BeMg4S4Te [R3m] by HSEsol => cell volume per atom 22.5 Å³/atom
SnCaTe2 [P4/mmm] by LDA => cell volume per atom 30.5 Å³/atom